- WHfCN (space group No. 123): PET-MAD-S 1.6 (machine-learned potential) lowest ω_opt(Γ) (< 0 if imaginary) -105.7 cm^-1
- InN, biaxial ε∥ = -2%, (10-10) plane: GFN1-xTB (tight binding) lowest ω_opt(Γ) (< 0 if imaginary) 66.06 cm^-1
- SnO2 (space group P42/nmc): r2SCAN lowest ω_opt(Γ) (< 0 if imaginary) -52.93 cm^-1, direction-averaged optical dielectric constant 4.748, zero-frequency electronic refractive index (directional average) 2.179 [experimental value: SnO2 (rutile, P42/mnm): electronic permittivity = 4, refractive index = 2.006]
- SnHf2Sr3O9 (space group No. 164): SevenNet-0 (machine-learned potential) lowest ω_opt(Γ) (< 0 if imaginary) -110.0 cm^-1
- Mg2STe (space group No. 115): LDA+U lowest ω_opt(Γ) (< 0 if imaginary) 84.32 cm^-1
- TlI, two-dimensional (2D) nanosheet, under an in-plane biaxial strain of +6%: LDA lowest ω_opt(Γ) (< 0 if imaginary) 17.95 cm^-1
- AlB4As5 (space group No. 42): GFN1-xTB (tight binding) lowest ω_opt(Γ) (< 0 if imaginary) -329.9 cm^-1
- W2Zr (space group No. 227), biaxial ε∥ = -2.4%, (001) plane: EAM (force field) lowest ω_opt(Γ) (< 0 if imaginary) 82.56 cm^-1
- cubic VC, biaxial ε∥ = +2%, (001) plane: GFN1-xTB (tight binding) lowest ω_opt(Γ) (< 0 if imaginary) 372.5 cm^-1
- antifluorite Rb2Se (space group No. 225): PBE lowest ω_opt(Γ) (< 0 if imaginary) 74.66 cm^-1, direction-averaged optical dielectric constant 3.335, zero-frequency electronic refractive index (directional average) 1.826, birefringence (ne − no) 0.000
- WZr3Hf3N7 (space group No. 107): PET-OMAD-S (machine-learned potential) lowest ω_opt(Γ) (< 0 if imaginary) 44.67 cm^-1
- monoclinic MnNaO2: MACE-MPA-0 (machine-learned potential) (remark: not the ground state) lowest ω_opt(Γ) (< 0 if imaginary) 159.0 cm^-1